Compound & Space group & Theory & Remark & Energy of mixing ΔE$_{mix}$ (reference states: BaRuO$_{3}$ and SrRuO$_{3}$, both in space group R$\bar{3}$m) [meV atom⁻¹] \\
\hline
Ba2 O9 Ru3 Sr1 & R$\bar{3}$m, #166 & r2SCAN meta-GGA & doubtful: the cell and its end members may not have kept one structure & 3.716 \\